Calculated properties

PBEsol on r²SCAN geometries predicts that a substitutional beryllium impurity at the nickel site (Be_Ni) in orthorhombic NiSi (space group Pnma, #62) (remark: not checked against measurements) has a defect formation energy of dissolved Be, chemical potentials fixed by bulk Be and bulk Ni of 1.95 eV.
optB86b-vdW on r²SCAN geometries gives a substitutional antimony impurity at the tungsten site (Sb_W) in hexagonal WC (space group P-6m2, #187) (remark: not checked against measurements) a defect formation energy of dissolved Sb, chemical potentials fixed by bulk Sb and bulk W of 6.30 eV.
RPBE on rescaled r²SCAN geometries gives the chlorine interstitial (Cl_i) in orthorhombic MoN (space group Pnma, #62) (most stable configuration, Cl chemical potential from HCl (reactant) and H2 (product)) (remark: not checked against measurements; the defect's cell may have distorted, which slightly raises its energy; the small cell strains the interstitial, raising its energy) an E_sol (no ZPE) of 6.90 eV and a heat of solution with the ZPE correction calculated in r2SCAN of 6.93 eV.
PBEsol on r²SCAN geometries predicts that an Mo atom dissolved interstitially in amorphous GeS2 (charge state +2, EF at midgap, averaged over the lowest-energy site of each cell) (remark: not checked against measurements; a learned potential made the glass; the guest binds to a flaw of the glass in some cells; charge or spin leaves the guest in some cells; an electronic state is unsure) has a solution energy relative to bulk Mo of 1.52 eV and a solution energy relative to a free Mo atom of -5.60 eV.
PBEsol on r²SCAN geometries predicts that an Au atom dissolved interstitially in amorphous HfO2 (charge 0 e, most stable site in each amorphous cell, cell-averaged) (remark: not checked against measurements; a learned potential made the glass; this method may prefer other sites) has a solution energy relative to bulk Au of 2.69 eV and a solution energy relative to a free Au atom of -1.04 eV.
r²SCAN gives an interstitial W atom in hydrogenated amorphous carbon (a-C:H) containing 36 at.% H (charge 0 e, most stable site in each amorphous cell, cell-averaged) (remark: not checked against measurements; the glass is a bond-switching model; the glass settled further in some cells; an electronic state is unsure) a solution energy relative to bulk W of 3.02 eV and a solution energy relative to a free W atom of -4.90 eV.
PBEsol on r²SCAN geometries predicts that a substitutional tin impurity at the niobium site (Sn_Nb) in hexagonal NbB2 (space group P6/mmm, #191) (remark: not checked against measurements) has a defect formation energy of dissolved Sn, chemical potentials fixed by bulk Sn and bulk Nb of 6.83 eV.
RPBE on r²SCAN geometries predicts that a Bi dopant on an Al site in AlMo3 (space group Pm-3n, #223) (Δμ_i ≤ 0 and vacancy E_f ≥ 0 as the only bounds on the rich limits, no limits from other compounds) (remark: not checked against measurements) has a heat of solution of bulk bismuth at the Mo-rich limit of 2.03 eV and a heat of solution of bulk bismuth at the Al-rich limit of 2.95 eV.